First-principles data

With rev-vdW-DF2, we obtain for COOH(ads) on Ti5Si3(0001) with Si/Ti termination (remark: the program warned about an electronic state) a d_min(O–Ti), adsorbate O to surface Ti of 2.05 Å, a d_min(C–Si), adsorbate C to surface Si of 1.96 Å, a d_min(C–Ti), adsorbate C to surface Ti of 2.25 Å, an O–C bond length in the adsorbate of 1.38 Å and an O–H bond length in the adsorbate of 0.98 Å.
With r²SCAN+rVV10, we obtain for O2 adsorbed on bare anatase TiO2(001) (coverage 0.78 per nm², intact) (remark: the real surface's reconstruction is left out; the surface is metastable, as it has a lower form) a d_min(O_ads-Ti_surf) of 2.88 Å and a largest change in oxygen-oxygen bond length on adsorption of 0.000 Å.